Computed values

## clean Rh(111), C atom (bonded to H, 2 C and Co; one of 5 alike) of intact adsorbed CoCp(CO)2, surface coverage 1.01 nm⁻²
RPBE ΔSCF on r2SCAN+rVV10 geometries results
remark: not checked against measurements; at best metastable, as a reacted form is lower
core-level C 1s binding-energy shift (relative to C bonded to H, 2 C and Co in gaseous CoCp(CO)2, after adding the adsorbate-free surface's work function): -1.82 eV

## dimerized Si(100) (2×1) with a monolayer of F, one on each dimer atom, C atom (in C5H5N; bonded to H, C and N) of reacted pyridine (inserted into a surface Si-Si bond), surface coverage 0.85 nm⁻²
r2SCAN ΔSCF on r2SCAN+rVV10 geometries results
remark: not checked against measurements; other products may be lower
core-level C 1s binding-energy shift (relative to C bonded to H, N and C in gaseous pyridine): -0.40 eV
initial-state part of the C 1s shift (relative to C bonded to H, N and C in gaseous pyridine): 1.57 eV
final-state (screening) part of the C 1s shift (relative to C bonded to H, N and C in gaseous pyridine): -1.97 eV